hexagonal lanthanum oxide, germanium-for-lanthanum substitution, most favourable atomic arrangement for each defect charge | HSE06 (remark: not checked against measurements) | formation enthalpy change ΔH_f of the defect (q = -3, E_F = E_VBM) at -1.5% hydrostatic volumetric strain: 164 meV | formation enthalpy change ΔH_f of the defect (q = -3, E_F = E_VBM) at +1.5% hydrostatic volumetric strain: -189 meV | formation enthalpy change of the defect in charge state -3 with -2% equibiaxial strain in the (001) plane, Fermi energy at the valence-band edge: 474 meV | formation enthalpy change of the defect in charge state -3 with +2% equibiaxial strain in the (001) plane, Fermi energy at the valence-band edge: -956 meV | formation enthalpy change of the defect in charge state -3 with uniaxial loading along [100] to -1% strain, preferred orientation, Fermi energy at the valence-band edge: -84 meV | formation enthalpy change of the defect in charge state -3 with uniaxial loading along [100] to +1% strain, preferred orientation, Fermi energy at the valence-band edge: -127 meV
IGZO in No. 10, mercury-for-gallium substitution, cations ordered, energetically most favourable configuration at each charge | HSE06 (remark: the supercell may bias an open shell's anisotropy; not checked against measurements) | ΔE_f (q = 0) at a hydrostatic volume change ΔV/V_0 = -1.5%: 185 meV | ΔE_f (q = 0) at a hydrostatic volume change ΔV/V_0 = +1.5%: -181 meV | E_form(ε_biax = -2%) − E_form(ε_biax = 0), (001) plane, q = 0: 301 meV | E_form(ε_biax = +2%) − E_form(ε_biax = 0), (001) plane, q = 0: -239 meV | change in defect formation energy at -1% strain under uniaxial stress along [100], charge state 0: 34 meV | change in defect formation energy at +1% strain under uniaxial stress along [100], charge state 0: -35 meV
wurtzite AlN in P63mc, P on N's site, in its lowest form at each charge | HSE06 (remark: not checked against measurements) | formation enthalpy change ΔH_f of the defect (q = +1, E_F = E_VBM) at -1.5% hydrostatic volumetric strain: 285 meV | formation enthalpy change ΔH_f of the defect (q = +1, E_F = E_VBM) at +1.5% hydrostatic volumetric strain: -278 meV | formation enthalpy change of the defect in charge state +1 with -2% equibiaxial strain in the (001) plane, Fermi energy at the valence-band edge: 589 meV | formation enthalpy change of the defect in charge state +1 with +2% equibiaxial strain in the (001) plane, Fermi energy at the valence-band edge: -545 meV | formation enthalpy change of the defect in charge state +1 with uniaxial loading along [100] to -1% strain, preferred orientation, Fermi energy at the valence-band edge: 96 meV | formation enthalpy change of the defect in charge state +1 with uniaxial loading along [100] to +1% strain, preferred orientation, Fermi energy at the valence-band edge: -98 meV
α-quartz SiO2 in P3221, B on Si's site next to B on Si's site, in its lowest form at each charge | HSE06 (remark: the supercell may bias an open shell's anisotropy; not checked against measurements) | formation enthalpy change ΔH_f of the defect (q = -1, E_F = E_VBM) at -1.5% hydrostatic volumetric strain: -86 meV | formation enthalpy change ΔH_f of the defect (q = -1, E_F = E_VBM) at +1.5% hydrostatic volumetric strain: 80 meV | formation enthalpy change of the defect in charge state -1 with -2% equibiaxial strain in the (001) plane, Fermi energy at the valence-band edge: -185 meV | formation enthalpy change of the defect in charge state -1 with +2% equibiaxial strain in the (001) plane, Fermi energy at the valence-band edge: 154 meV | formation enthalpy change of the defect in charge state -1 with uniaxial loading along [100] to -1% strain, preferred orientation, Fermi energy at the valence-band edge: -55 meV | formation enthalpy change of the defect in charge state -1 with uniaxial loading along [100] to +1% strain, preferred orientation, Fermi energy at the valence-band edge: 18 meV
magnesium oxide, osmium-for-magnesium substitution, most favourable atomic arrangement for each defect charge | HSE06 (remark: not checked against measurements) | ΔE_f (q = 0) at a hydrostatic volume change ΔV/V_0 = -1.5%: 31 meV | ΔE_f (q = 0) at a hydrostatic volume change ΔV/V_0 = +1.5%: -27 meV | ΔE_f at -2% biaxial strain in the (001) plane, lowest-energy defect orientation, q = 0: 82 meV | ΔE_f at +2% biaxial strain in the (001) plane, lowest-energy defect orientation, q = 0: -25 meV | change in defect formation energy at -1% strain under uniaxial stress along [110] for charge state 0, most favorable orientation: 11 meV | change in defect formation energy at +1% strain under uniaxial stress along [110] for charge state 0, most favorable orientation: -13 meV
Pt in Fm-3m, Fe on Pt's site | PBEsol (remark: this method missed its lab check) | formation energy relative to the unstrained crystal at -1.5% hydrostatic volume strain: -75 meV | formation energy relative to the unstrained crystal at +1.5% hydrostatic volume strain: 67 meV | ΔE_f at -2% biaxial strain in the (111) plane: -60 meV | ΔE_f at +2% biaxial strain in the (111) plane: 93 meV | ΔE^f (σ ∥ [100], ε = -1%): -8 meV | ΔE^f (σ ∥ [100], ε = +1%): 8 meV
monoclinic hafnium oxide in No. 14, defect pair of a titanium-for-hafnium substitution and a carbon-for-oxygen substitution, most favourable atomic arrangement for each defect charge | HSE06 (remark: not checked against measurements) | formation enthalpy change ΔH_f of the defect (q = +2, E_F = E_VBM) at -1.5% hydrostatic volumetric strain: -54 meV | formation enthalpy change ΔH_f of the defect (q = +2, E_F = E_VBM) at +1.5% hydrostatic volumetric strain: 27 meV | formation enthalpy change of the defect in charge state +2 with -2% equibiaxial strain in the (001) plane, Fermi energy at the valence-band edge: -217 meV | formation enthalpy change of the defect in charge state +2 with +2% equibiaxial strain in the (001) plane, Fermi energy at the valence-band edge: 8 meV | change in defect formation energy at -1% strain under uniaxial stress along [100], charge state +2, Fermi level at the VBM: -11 meV | change in defect formation energy at +1% strain under uniaxial stress along [100], charge state +2, Fermi level at the VBM: 5 meV
germanium, defect pair of substitutional phosphorus and substitutional nitrogen, most favourable atomic arrangement for each defect charge | HSE06 | ΔE_f (q = 0) at a hydrostatic volume change ΔV/V_0 = -1.5%: -166 meV | ΔE_f (q = 0) at a hydrostatic volume change ΔV/V_0 = +1.5%: 156 meV | ΔE_f at -2% biaxial strain in the (001) plane, lowest-energy defect orientation, q = 0: -320 meV | ΔE_f at +2% biaxial strain in the (001) plane, lowest-energy defect orientation, q = 0: 244 meV | change in defect formation energy at -1% strain under uniaxial stress along [110] for charge state 0, most favorable orientation: -150 meV | change in defect formation energy at +1% strain under uniaxial stress along [110] for charge state 0, most favorable orientation: -15 meV
monoclinic gallium oxide, defect pair of the oxygen vacancy and a tin-for-gallium substitution, most favourable atomic arrangement for each defect charge | HSE06 (remark: not checked against measurements) | formation enthalpy change ΔH_f of the defect (q = +1, E_F = E_VBM) at -1.5% hydrostatic volumetric strain: 31 meV | formation enthalpy change ΔH_f of the defect (q = +1, E_F = E_VBM) at +1.5% hydrostatic volumetric strain: -40 meV | formation enthalpy change of the defect in charge state +1 with -2% equibiaxial strain in the (001) plane, Fermi energy at the valence-band edge: 85 meV | formation enthalpy change of the defect in charge state +1 with +2% equibiaxial strain in the (001) plane, Fermi energy at the valence-band edge: -35 meV | change in defect formation energy at -1% strain under uniaxial stress along [100], charge state +1, Fermi level at the VBM: -22 meV | change in defect formation energy at +1% strain under uniaxial stress along [100], charge state +1, Fermi level at the VBM: 22 meV
rhombohedral lanthanum aluminate, oxygen vacancy, most favourable atomic arrangement for each defect charge | HSE06 (remark: rough, as the host's stress is far from linear; not checked against measurements) | ΔE_f (q = 0) at a hydrostatic volume change ΔV/V_0 = -1.5%: -27 meV | ΔE_f (q = 0) at a hydrostatic volume change ΔV/V_0 = +1.5%: 19 meV | E_form(ε_biax = +2%) − E_form(ε_biax = 0), (001) plane, q = 0: 30 meV | change in defect formation energy at -1% strain under uniaxial stress along [100] for charge state 0, most favorable orientation: -22 meV | change in defect formation energy at +1% strain under uniaxial stress along [100] for charge state 0, most favorable orientation: -11 meV
β-silicon nitride, scandium-for-silicon substitution, most favourable atomic arrangement for each defect charge | HSE06 (remark: the supercell may bias an open shell's anisotropy; not checked against measurements) | ΔE_f (q = 0) at a hydrostatic volume change ΔV/V_0 = -1.5%: 293 meV | ΔE_f (q = 0) at a hydrostatic volume change ΔV/V_0 = +1.5%: -292 meV | E_form(ε_biax = -2%) − E_form(ε_biax = 0), (001) plane, q = 0: 581 meV | E_form(ε_biax = +2%) − E_form(ε_biax = 0), (001) plane, q = 0: -678 meV | change in defect formation energy at -1% strain under uniaxial stress along [100] for charge state 0, most favorable orientation: 40 meV | change in defect formation energy at +1% strain under uniaxial stress along [100] for charge state 0, most favorable orientation: -161 meV
bixbyite indium oxide in No. 206, defect pair of an oxygen self-interstitial and hydrogen in an interstitial position, most favourable atomic arrangement for each defect charge | HSE06 (remark: not checked against measurements) | formation enthalpy change ΔH_f of the defect (q = +1, E_F = E_VBM) at -1.5% hydrostatic volumetric strain: 189 meV | formation enthalpy change ΔH_f of the defect (q = +1, E_F = E_VBM) at +1.5% hydrostatic volumetric strain: -183 meV | ΔE_f at -2% biaxial strain in the (001) plane, lowest-energy defect orientation, q = +1, E_F = E_VBM: 187 meV | ΔE_f at +2% biaxial strain in the (001) plane, lowest-energy defect orientation, q = +1, E_F = E_VBM: -310 meV | formation enthalpy change of the defect in charge state +1 with uniaxial loading along [110] to -1% strain, preferred orientation, Fermi energy at the valence-band edge: 27 meV | formation enthalpy change of the defect in charge state +1 with uniaxial loading along [110] to +1% strain, preferred orientation, Fermi energy at the valence-band edge: -62 meV
C16 copper dialuminide, nickel-for-aluminum substitution | PBEsol (remark: not checked against measurements) | formation energy relative to the unstrained crystal at -1.5% hydrostatic volume strain: -76 meV | formation energy relative to the unstrained crystal at +1.5% hydrostatic volume strain: 74 meV | ΔE_f at +2% biaxial strain in the (001) plane: -12 meV | ΔE^f (σ ∥ [100], ε = -1%): -10 meV | ΔE^f (σ ∥ [100], ε = +1%): 1 meV
zirconium silicate in No. 141, defect pair of hydrogen in an interstitial position and hydrogen in an interstitial position, most favourable atomic arrangement for each defect charge | HSE06 (remark: not checked against measurements) | ΔE_f (q = 0) at a hydrostatic volume change ΔV/V_0 = -1.5%: 74 meV | ΔE_f (q = 0) at a hydrostatic volume change ΔV/V_0 = +1.5%: -77 meV | E_form(ε_biax = -2%) − E_form(ε_biax = 0), (001) plane, q = 0: 209 meV | E_form(ε_biax = +2%) − E_form(ε_biax = 0), (001) plane, q = 0: -226 meV | change in defect formation energy at -1% strain under uniaxial stress along [100] for charge state 0, most favorable orientation: 49 meV | change in defect formation energy at +1% strain under uniaxial stress along [100] for charge state 0, most favorable orientation: -56 meV
fluorite-type cobalt disilicide in No. 225, chromium-for-cobalt substitution | PBEsol (remark: not checked against measurements) | formation energy relative to the unstrained crystal at -1.5% hydrostatic volume strain: 91 meV | formation energy relative to the unstrained crystal at +1.5% hydrostatic volume strain: -90 meV | E_f(ε) − E_f(0) for biaxial strain ε = +2% in the (001) plane, most favorable orientation: -313 meV | strain-induced shift in formation energy for the lowest-energy defect orientation, uniaxial stress along [100], -1% strain: -57 meV
alpha-alumina, chromium-for-aluminum substitution, most favourable atomic arrangement for each defect charge | HSE06 (remark: the supercell may bias an open shell's anisotropy; not checked against measurements) | formation enthalpy change ΔH_f of the defect (q = +1, E_F = E_VBM) at -1.5% hydrostatic volumetric strain: 47 meV | formation enthalpy change ΔH_f of the defect (q = +1, E_F = E_VBM) at +1.5% hydrostatic volumetric strain: -44 meV | formation enthalpy change of the defect in charge state +1 with -2% equibiaxial strain in the (001) plane, Fermi energy at the valence-band edge: 152 meV | formation enthalpy change of the defect in charge state +1 with +2% equibiaxial strain in the (001) plane, Fermi energy at the valence-band edge: 64 meV | formation enthalpy change of the defect in charge state +1 with uniaxial loading along [100] to -1% strain, preferred orientation, Fermi energy at the valence-band edge: 24 meV | formation enthalpy change of the defect in charge state +1 with uniaxial loading along [100] to +1% strain, preferred orientation, Fermi energy at the valence-band edge: 4 meV
C-type yttrium oxide, copper-for-yttrium substitution, most favourable atomic arrangement for each defect charge | HSE06 (remark: not checked against measurements) | formation enthalpy change ΔH_f of the defect (q = -2, E_F = E_VBM) at -1.5% hydrostatic volumetric strain: 74 meV | formation enthalpy change ΔH_f of the defect (q = -2, E_F = E_VBM) at +1.5% hydrostatic volumetric strain: -86 meV | ΔE_f at -2% biaxial strain in the (001) plane, lowest-energy defect orientation, q = -2, E_F = E_VBM: -28 meV | ΔE_f at +2% biaxial strain in the (001) plane, lowest-energy defect orientation, q = -2, E_F = E_VBM: -302 meV | formation enthalpy change of the defect in charge state -2 with uniaxial loading along [110] to -1% strain, preferred orientation, Fermi energy at the valence-band edge: -23 meV | formation enthalpy change of the defect in charge state -2 with uniaxial loading along [110] to +1% strain, preferred orientation, Fermi energy at the valence-band edge: -62 meV
hcp Co in P63/mmc, vacancy of Co | RPBE (remark: this method missed its lab check) | formation energy relative to the unstrained crystal at -1.5% hydrostatic volume strain: -61 meV | formation energy relative to the unstrained crystal at +1.5% hydrostatic volume strain: 53 meV | ΔE_f at -2% biaxial strain in the (001) plane: -174 meV | ΔE_f at +2% biaxial strain in the (001) plane: 81 meV | ΔE^f (σ ∥ [100], ε = -1%): -24 meV | ΔE^f (σ ∥ [100], ε = +1%): 13 meV
aluminum, substitutional gold | PBEsol (remark: this method missed its lab check) | formation energy relative to the unstrained crystal at -1.5% hydrostatic volume strain: -7 meV | formation energy relative to the unstrained crystal at +1.5% hydrostatic volume strain: 9 meV | ΔE_f at -2% biaxial strain in the (111) plane: 1 meV | ΔE_f at +2% biaxial strain in the (111) plane: 15 meV | ΔE^f (σ ∥ [100], ε = -1%): 4 meV | ΔE^f (σ ∥ [100], ε = +1%): 7 meV
α-quartz GeO2 in P3121, N on O's site, in its lowest form at each charge | HSE06 (remark: the supercell may bias an open shell's anisotropy; not checked against measurements) | ΔE_f (q = 0) at a hydrostatic volume change ΔV/V_0 = -1.5%: 7 meV | ΔE_f (q = 0) at a hydrostatic volume change ΔV/V_0 = +1.5%: -7 meV | E_form(ε_biax = -2%) − E_form(ε_biax = 0), (001) plane, q = 0: 16 meV | E_form(ε_biax = +2%) − E_form(ε_biax = 0), (001) plane, q = 0: -16 meV | change in defect formation energy at -1% strain under uniaxial stress along [100] for charge state 0, most favorable orientation: -4 meV | change in defect formation energy at +1% strain under uniaxial stress along [100] for charge state 0, most favorable orientation: -14 meV
silver, substitutional chromium | PBEsol (remark: this method missed its lab check) | formation energy relative to the unstrained crystal at -1.5% hydrostatic volume strain: -12 meV | formation energy relative to the unstrained crystal at +1.5% hydrostatic volume strain: 11 meV | ΔE_f at -2% biaxial strain in the (111) plane: -9 meV | ΔE_f at +2% biaxial strain in the (111) plane: 27 meV | ΔE^f (σ ∥ [100], ε = -1%): 0 meV | ΔE^f (σ ∥ [100], ε = +1%): 2 meV
4H-silicon carbide, defect pair of hydrogen in an interstitial position and a boron-for-silicon substitution, most favourable atomic arrangement for each defect charge | HSE06 (remark: not checked against measurements) | formation enthalpy change ΔH_f of the defect (q = -1, E_F = E_VBM) at -1.5% hydrostatic volumetric strain: -12 meV | formation enthalpy change ΔH_f of the defect (q = -1, E_F = E_VBM) at +1.5% hydrostatic volumetric strain: 8 meV | formation enthalpy change of the defect in charge state -1 with +2% equibiaxial strain in the (001) plane, Fermi energy at the valence-band edge: 233 meV | change in defect formation energy at -1% strain under uniaxial stress along [100], charge state -1, Fermi level at the VBM: -140 meV | change in defect formation energy at +1% strain under uniaxial stress along [100], charge state -1, Fermi level at the VBM: 30 meV
indium phosphide, oxygen-for-phosphorus substitution, most favourable atomic arrangement for each defect charge | HSE06 | formation enthalpy change ΔH_f of the defect (q = +1, E_F = E_VBM) at -1.5% hydrostatic volumetric strain: -131 meV | formation enthalpy change ΔH_f of the defect (q = +1, E_F = E_VBM) at +1.5% hydrostatic volumetric strain: 124 meV | formation enthalpy change of the defect in charge state +1 with -2% equibiaxial strain in the (001) plane, Fermi energy at the valence-band edge: -100 meV | formation enthalpy change of the defect in charge state +1 with +2% equibiaxial strain in the (001) plane, Fermi energy at the valence-band edge: 269 meV | change in defect formation energy at -1% strain under uniaxial stress along [110], charge state +1, Fermi level at the VBM: 11 meV | change in defect formation energy at +1% strain under uniaxial stress along [110], charge state +1, Fermi level at the VBM: 70 meV
anatase titanium dioxide in No. 141, defect pair of a nitrogen-for-oxygen substitution and an aluminum-for-titanium substitution, most favourable atomic arrangement for each defect charge | HSE06 (remark: not checked against measurements) | formation enthalpy change ΔH_f of the defect (q = +4, E_F = E_VBM) at -1.5% hydrostatic volumetric strain: 323 meV | formation enthalpy change of the defect in charge state +4 with -2% equibiaxial strain in the (001) plane, Fermi energy at the valence-band edge: 38 meV | formation enthalpy change of the defect in charge state +4 with uniaxial loading along [100] to -1% strain, preferred orientation, Fermi energy at the valence-band edge: -59 meV